Simulation summary

Within one-shot HSE06 on r²SCAN+rVV10 orbitals and geometries, an unsupported (111) nanosheet comprising 5 cationic layers of m-HfO2 (P21/c) (HCl coverage of 1 per 49 Å² on each side) (remark: not checked against measurements; sensitive to the arrangement of H; the k-mesh can miss a band edge) is found to have a χ (bulk CBM, two-surface average) of 3.11 eV.

Within ωB97M-V/SMD//B3LYP-D4, the aqueous cleavage of the Ge-Ge bond of GeF3-GeH3 (a cluster model of germanium) by water (3 further explicit waters, in pure water, associative path) (remark: this method missed its lab check; ωB97M-V's barriers for Ge and SiGe are far above those from measured etch rates) is found to have a ΔG‡(25 °C, largest rise from reactants or any earlier minimum) of 189.7 kJ/mol and a common logarithm of the transition-state theory (TST) rate per bond per second in pure water at 25 °C of -20.4.

Within transition-state theory on ωB97M-V//r²SCAN+rVV10, the reaction [C11H19O2]* + Ru(EtCp)2 → EtCp* + [C11H19O2]Ru(EtCp)* (Ru(EtCp)2 = bis(ethylcyclopentadienyl)ruthenium) at a full inhibitor layer of 2,2,6,6-tetramethyl-3,5-heptanedione (enol) (bound by Hthd + OH* → C11H19O2* + H2O; 1.4 per nm²), less one molecule per cell, on amorphous SiO2 surface with an OH density of 4.1 nm⁻² (1.45 nm² slab cell, gas phase at 10 Pa) (remark: not checked against measurements; from a constrained structure, not a true saddle; one patch of a glass that a learned potential made; the slab has a lower form; with estimated vibrations) is found to have a lg(k/s⁻¹) for the reaction starting from the adsorbed state, 250 °C of -48.7.

HF* dissociation into F* and H* on CO-covered Ru(0001) (CO coverage 3.9 nm⁻²) (1.02 nm² surface supercell) was studied in rev-vdW-DF2, where its stretched F-H bond length in the TS geometry (bond breaking) equals 1.33 Å, its magnitude of the imaginary frequency at the transition state in the rigid-slab approximation equals 755 cm^-1, its net charge on the adsorbate at the saddle point (Bader partitioning) equals -0.37 e and its E_ZPE(TS) − E_ZPE(IS) equals -0.18 eV.

the gas-phase fragmentation of the TiI anion to I⁻ and neutral Ti was studied in ωB97M-V//ωB97X-D3(BJ) (remark: not checked against measurements; a ground state's spin is unsure), where its ΔE_diss(0 K) equals 1.23 eV.

Within PBE0-D3(BJ), the gas-phase reaction BiH2(iPr) → BiH + C3H8 (remark: not checked against measurements; spin-orbit coupling is treated only roughly) is found to have a ΔrH(298 K) of -19.3 kJ/mol and an entropy of reaction at 298 K and 1 bar of 129 J/(mol K).

the aqueous cleavage of the Si-H bond of Si-H on the dimer of a nine-atom cage cut from Si(100) and capped with H (a cluster model of silicon) by HF2⁻ (3 further explicit waters, etchant at 1 mol/L, associative path) was studied in ωB97M-V/SMD//B3LYP-D4 (remark: this method missed its lab check), where its electronic energy of the pre-reaction complex with respect to the separated reactants equals -23.9 kJ/mol, its electronic energy of the Si–F bond-forming first transition state with respect to the separated reactants equals 30.4 kJ/mol, its E_el(adduct intermediate) − E_el(separated reactants) equals 7.1 kJ/mol, its second-transition-state electronic energy ΔE measured from the isolated reactants (Si–H bond scission accompanied by H transfer) equals 65.0 kJ/mol and its electronic energy of the post-reaction complex with respect to the separated reactants equals -58.2 kJ/mol.

Within binary-encounter-Bethe (BEB) theory on Hartree-Fock orbitals with an ωB97M-V threshold, gaseous GeCl3(NMe2) (name: trichloro(dimethylamino)germane) (remark: not checked against measurements) is found to have a total electron impact ionisation cross-section at 10 eV of 0.113 Å², a total electron impact ionisation cross-section at 12 eV of 0.399 Å², a total electron impact ionisation cross-section at 15 eV of 1.83 Å², a total electron impact ionisation cross-section at 20 eV of 6.14 Å², a total electron impact ionisation cross-section at 30 eV of 12.4 Å² and a total electron impact ionisation cross-section at 50 eV of 17.8 Å².

A Zn atom (bonded to 4 O; 2.47 Å from the defect) at interstitial H (charge +1; as a hydroxyl; nearest metals Zn at 2.5 Å, Zn at 2.5 Å, Zn at 2.6 Å, Zn at 2.6 Å and Zn at 2.6 Å) in amorphous In-Zn-O with In:Zn = 1:3 was studied in r2SCAN meta-GGA (remark: not checked against measurements; a learned potential made the glass; includes a lasting rearrangement of the glass; without the cell's charged background, about 0.2 eV higher per unit of positive charge; with the core hole its sign may differ), where its initial-state ΔBE(Zn 1s) vs. the Zn mean in the defect-free film equals -0.15 eV and its initial-state Zn 1s core-level binding energy shift relative to the same atom in the defect-free structure equals 0.12 eV.

Within r²SCAN-D4//ωB97X-D3(BJ), the gas-phase dissociation SiHClBrI → SiHClBr + I (remark: not checked against measurements) is found to have a dissociation energy at 0 K of 2.99 eV.

the aqueous cleavage of the Ga-As bond of Ga(OH)2(H2O)-AsH2 (a cluster model of GaAs) by OH⁻ (no further explicit waters, etchant at 1 mol/L, hydrolysis) was studied in ωB97M-V/SMD//B3LYP-D4 (remark: this method missed its lab check; includes the metal's uptake of water; the metal may hold too few waters; with so few waters the separated reactants lie too high, so the etchant seems too reactive), where its reactant-complex free energy at 25 °C, referenced to the free reactants equals -87.9 kJ/mol, its free energy ΔG at 25 °C of the first activated complex, in which Ga-O forms as Ga-As breaks, taking the separated reactants as zero equals 0.5 kJ/mol, its Gibbs energy of the intermediate relative to the separated reactants (with the bond broken and no new group other than water on the metal, 25 °C) equals -16.7 kJ/mol and its Gibbs energy ΔG of the post-reactive complex relative to the reactants at infinite separation (25 °C) equals -91.1 kJ/mol.

H in an interstitial position in β-Ga2O3 in C2/m, #12 (charge +1, atom: O with 1 H at 1.07 Å, 3 Ga at 1.93 to 2.12 Å and 1 O at 2.46 Å, 1.1 Å from the defect) was studied in r2SCAN meta-GGA, where its net Bader charge on O in the ground state equals -1.32 e and its defect-induced change in the Bader charge on oxygen equals -0.02 e.

An In atom (bonded to 5 O and 1 H; to 6 O without the defect; 2.37 Å from the defect) at interstitial H (charge -1; as H on metal; nearest metals Zn at 1.8 Å, In at 2.0 Å, In at 2.4 Å, Ga at 2.7 Å and Ga at 2.7 Å) in amorphous InGaZnO4 (cooled at 3 K/ps) was studied in LAK on r²SCAN geometries (remark: such values missed their lab check, which had only other elements; a learned potential made the glass; usually not the lowest form at this charge), where its ¹¹⁵In quadrupolar coupling constant C_Q equals 241 MHz.

A C atom (in C4H4S; bonded to H and 2 C, and to Co of the surface; C-C 1.43 to 1.45 Å, C-surface Co 2.30 Å) of reacted thiophene (rearranged) on bare Co(0001) (coverage 1.19 per nm²) was studied in RPBE ΔSCF on r²SCAN+rVV10 geometries (remark: not checked against measurements; other products may be lower), where its core-level C 1s binding-energy shift (relative to C bonded to H and 2 C in gaseous thiophene, after adding the adsorbate-free surface's work function) equals -1.02 eV.

Within CCSD(T)//ωB97X-D3(BJ), dissociative ionization of gaseous SiCl2(NH2)2 by electron impact to give SiCl2(NH2) + NH2⁺ + 2 e⁻ (remark: not checked against measurements) is found to have a 0 K thermochemical limit for the reaction of 15.91 eV.

A substitutional P impurity at the Al site in corundum (Al2O3) (1E20 defects/cm3 of charge -2, P relaxes away from the ideal site, no phonon scattering by carriers, direction-averaged) was studied in PBEsol (partly with r²SCAN force constants) + T-matrix and Boltzmann transport (remark: the same calculation in r2SCAN missed its lab check on dopants that give free carriers; the defect's scattering is probably a little low), where its relative reduction in κ_ph (300 K) equals 30 % and its added lattice thermal resistivity Δ(1/κ_L) at 300 K equals 12 m K/kW.

gaseous MoCl5(NH2)⁻ (doublet, anion of: amidopentachloromolybdenum) was studied in ωB97X-D3(BJ), where its maximum Hirshfeld spin population on a single Cl atom equals 0.08 and its Hirshfeld spin population of the amido group equals -0.03.

Within optB88-vdW//rev-vdW-DF2, SiHCl2 adsorbed on the Rh (211) facet (remark: the same calculation in rev-vdW-DF2 missed its lab check; some starts fell apart, so it may be short-lived) is found to have a formation energy relative to HCl(g), SiH4(g) and H2(g) of -3.62 eV.

the thermal ALD process for MoSi2 with MoO2Br2 as the first precursor and SiH3Cl as the second reactant on Si-terminated tetragonal MoSi2(112) (doses: 10 Pa for 2 s then 100 Pa for 10 s, with 5 s purges) was studied in a mean-field microkinetic model on rev-vdW-DF2 (worse than guessing on published processes) (remark: this model missed its lab check; some by-products' volatility is assumed; saturation is unsure, as dense layers rebuild the surface; no growth of MoSi2, with solid SiO2 favoured; that may be false, as this functional puts deposition too far uphill), where its net growth per cycle (GPC) of Mo at 100 °C equals 0.00 atoms/nm², its net growth per cycle (GPC) of Si at 100 °C equals 0.00 atoms/nm², its net growth per cycle (GPC) of Mo at 400 °C equals 0.00 atoms/nm² and its net growth per cycle (GPC) of Si at 400 °C equals 0.00 atoms/nm².

Within rev-vdW-DF2, gaseous Rh2(cod)2Cl2 (from the crystal with space group P21/c, 4 formula units per primitive cell) is found to have a permanent dipole moment of 3.50 D, an average Rh–Cl bond length of 2.392 Å and an average Rh–C bond length of 2.110 Å.

polar Pca2₁ HfO2 with cation-site fractions of 6.25% Al and 6.25% Ta ((001) film, biaxial strain ε = -2%, one quasi-random cation arrangement in a Hf28Al2Ta2O64 cell) was studied in r2SCAN meta-GGA (remark: not checked against measurements), where its calculated VBM–CBM gap (counting any defect levels) equals 4.25 eV.

Within PBEsol on r²SCAN geometries, Ta diffusion via vacancies in W2N in I41/amd, #141 (substitutional on the W site, paired with V_W) (remark: not checked against measurements; may be off by 1 eV or more, as the host rearranges round the W vacancy; the host's order may not be its lowest; a lower path may be missing; activation energies built on it missed their lab check) is found to have an activation energy for migration in the [100] direction of 5.49 eV, an upper bound on the barrier to 3D long-range migration, E_m of 6.07 eV and an energy of the highest solute–vacancy exchange transition state above the lowest-energy solute–vacancy pair of 4.90 eV.

Within PW6B95-D3(BJ)//ωB97X-D3(BJ), the reactant complex of the gas-phase ligand exchange Rh(acac)3 + AlH3 → RhH(acac)2 + AlH2(acac) (singlet; acac: acetylacetonate) (remark: not checked against measurements) is found to have an enthalpy at 298 K with respect to the infinitely separated reactants of -97.0 kJ/mol.

C on O's site next to a vacancy of O in monoclinic ZrO2 in P21/c (charge -1, spin 1/2, on the O site with 4 Zr at a mean 2.21 Å and the O site with 3 Zr at a mean 2.09 Å, about C1 symmetry, nucleus: Zr with 6 O at 2.10 to 2.30 Å and 1 C at 2.19 Å, 6.19 Å from the atom with the most spin) was studied in DD-PBE0 on HSE06 geometries (remark: hardly checked against measurements for such a metal; the orbital term is left out, and may be large; the isotropic part lacks core polarization), where its ⁹¹Zr anisotropic hyperfine coupling constant b (A∥ = a + 2b) equals -1.39 MHz.